Simulation summary

Compound; Space group; Case; Functional; Remark; Calculated E_gap at the surface [eV]
MnFeO(BO3); Pnma; (110) surface plane, terminated by half a plane of O, with O beneath; r²SCAN+U; -; 0.36
Ca2GeB2O7; P-421m; (201) surface plane, O-terminated, with O, O and B beneath; r2SCAN; -; 4.75
BiInO3; Pna21; (010) surface, ending in O over O and O; r2SCAN; -; 2.99
MgCuP; Pnma; (001) surface plane, Mg-terminated, with P beneath; r2SCAN; -; 0.05
Ga3AlO6; R-3; (10-11) surface plane, AlO-terminated, with O beneath; r2SCAN; -; 3.42
BaNi2(AsO4)2; R-3; (01-12) surface plane, O-terminated, with Ni beneath; r²SCAN+U; -; 3.34
NaLaTiO4; P4/nmm; (100) surface plane, NaLaTiO4-terminated, with NaLaTiO4 beneath; r2SCAN; -; 3.02
GaAl3O6; P-1; (001) surface, ending in Al2O4 over GaAl; r2SCAN; -; 4.44
Na2Pd(NO3)4; P21/c; (010) surface plane, terminated by half a plane of O, with N, 2 O, half a plane of O, O, N, Na, O, Pd, O, Na, N, O, 2 O, 2 O, N, N, 2 O, 2 O and O beneath; r2SCAN; -; 1.81
Ba2Sn; Pnma; (001) surface, ending in Ba over Sn; r2SCAN; -; 0.25
Cs2Hg3I8·H2O; Cm; (010) surface plane, HgI-terminated, with I beneath; r²SCAN+rVV10; -; 1.99
MnF5; Pnma; (110) surface plane, terminated by 2 F, with 3 F beneath; r²SCAN+rVV10; The electron affinity lies outside the usual range, so it may be wrong; 0.16